Simulation summary

EAM (force field) gives Co$_3$Pt$_5$ (space group P4/mmm) (remark: without LO-TO splitting) a highest optical phonon frequency at Γ of 240 cm^-1.
PET-OMat-S (machine-learned potential) predicts that TaWV2GeSi (space group Pm) (remark: without LO-TO splitting) has a highest optical phonon frequency at Γ of 416 cm^-1.